Calculated properties

r2SCAN+rVV10 run on isolated HfO2(110) slab of 2 cation layers cleaved from the bulk polar orthorhombic Pmn21 phase, hkl relative to a 3.4 Å × 5.1 Å × 3.8 Å cell, unpassivated (remark: not checked against measurements) finished: surface stress f along the 7.23 Å cell axis (f > 0 for tension) = 5.05 N/m, surface stress σs perpendicular to the 7.23 Å cell vector (negative if compressive) = 4.35 N/m, magnitude of the surface stress fxy (x along the 7.23 Å cell edge) = 0.68 N/m
r2SCAN+rVV10 run on clean Ru(0001) surface, tetrakis(dimethylamido)hafnium adsorbed on a full inhibitor layer of ethanol (bound by EtOH → C2H5O* + ½ H2; 5.7 per nm²), 1.57 nm² supercell finished: d(Hf_mol···H_inh), shortest = 3.23 Å, height of the precursor's Hf relative to the undisturbed layer's topmost non-H atom = 3.3 Å, net Bader charge on the adsorbed molecule = 0.01 e
ωB97M-V//ωB97X-D3(BJ) run on bimolecular gas-phase addition step H2 + MoO2Br2 → MoH(O)(OH)Br2 finished: Eckart κ(T) for the highest transition state at T = 100 °C = 22, Eckart κ(T) for the highest transition state at T = 200 °C = 4.6, Eckart κ(T) for the highest transition state at T = 300 °C = 2.6, Eckart κ(T) for the highest transition state at T = 400 °C = 1.9
PBEsol (partly with r2SCAN force constants) + T-matrix and Boltzmann transport run on bixbyite In2O3, Mg_i center, defects of charge +2, ignoring scattering from mobile carriers (remark: the same calculation in r2SCAN missed its lab check on dopants that give free carriers; the defect's scattering is probably a little low) finished: defect concentration giving ΔκL/κL,0 = −10% at 300 K = 6e+19 per cm³
r2SCAN+rVV10 run on isolated Mo adatom on Ir(111) under 3% biaxial tensile strain (remark: this method missed its lab check on metal adatoms; the program warned about an electronic state) finished: Ead, free-atom reference (negative for exothermic adsorption) = -5.416 eV
harmonic transition-state theory on r2SCAN+rVV10//rev-vdW-DF2 run on reaction Mo(PhMe)2* + O* → Mo(cyclo[C(CH2)CHCHCHCHCH])(PhMe)* + OH* on Mo(110) (remark: the same calculation in rev-vdW-DF2 missed its lab check on barriers) finished: log10(kf/s⁻¹) at 200 °C, per site at unit coverages = 0.1, log10(kf/s⁻¹) at 300 °C, per site at unit coverages = 2.3, log10(kf/s⁻¹) at 400 °C, per site at unit coverages = 3.8, log10 kb (s⁻¹ per site, unit coverages) at 300 °C = -21.6
B3LYP-D4/C-PCM with no outer waters run on aqueous-phase C4H5O5⁻, singlet, closed by a hydrogen bond from an acidic OH to another of its oxygens, protonated at alcohol O and carboxyl O; ligand, in any protonation state: L-malate finished: largest harmonic vibrational wave number ν̃ = 3605 1/cm
RPBE//r2SCAN+rVV10 run on otherwise H-covered 4H-SiC(000-1), reaction SiHCl3(g) → SiHCl2* + Cl* (dissociative adsorption) at two neighbouring top atoms (bare C and bare C), 0.98 nm² cell (remark: r2SCAN+rVV10 missed its lab check on barriers; a spin crossing wasn't calculated; its electronic state is in doubt) finished: ΔE‡ (from the adsorbed state) = 0.86 eV, ETS relative to separated reactants = 1.09 eV, energy barrier of the reverse step = 2.66 eV, overall activation energy, largest rise from any state to a later one = 1.09 eV